DFT results

When Zr replacing Nb in trigonal Ba₃SrNb₂O₉ (P3̄m1) (1 of 4 replaced) is calculated with r²SCAN+D3(BJ)-ATM, the net μ_spin per cell is 1 μB and the largest single-site spin moment (m_max) is 0.296 μB.

We ran HSE12+SOC on rhombohedral Rh₃Al₄(0001) (R3̄m) (film 20.2 angstroms in thickness) and found that its workfunction is 4.51 eV.

We ran SevenNet-l3i5 (machine-learned potential) on Ni replacing Al (site 1 of 5) in tetragonal Sr₂AuAl₇ (P4mm) (1 of 28 replaced) and found that its energy of substitution is -0.15 eV.

When tetragonal HfNbMn₂(110) (P4/mmm) (film 4.3 angstroms in thickness) is calculated with PBEsol, the specific surface energy is 2.41 J/m2.